formula; system; functional; remark; result
the reactant complex of the gas-phase protolysis Ni(tmeda)Cl2 + CH3CH(CH3)OH → Ni(CH3CH(CH3)O)(tmeda)Cl + HCl; "triplet; tmeda: tetramethylethylenediamine"; ωB97X-D3(BJ); -; "ΔS(298 K, 1 bar) relative to separated reactants -190.3 J/(mol K); Hirshfeld partial charge summed over the first reactant's atoms -0.10 e; spin density summed over the first reactant's atoms 1.95"
α-cristobalite SiO2(101) with 4.9 single silanols per nm²; "band of the O-H stretch of weakly hydrogen-bonded OH bonded to Si (mixed with the O-H stretch of hydrogen-bonded OH bonded to Hf; one mode per cell) at the reacting site after the step O-HfBr3* + H2O → O-HfBr2(OH)* + HBr (earlier: HfBr4 binds at O-H and loses Br as HBr), 1.6 nm² cell"; r2SCAN+rVV10; the product may have lower forms; "mean bond length ⟨r⟩ of the stretching bonds 0.971 Å; Cartesian force constant of the bonded pair projected onto the bond axis 46.0 eV/Å²; proportion of the band due to the named motion 59 %; H···O hydrogen-bond length 2.25 Å"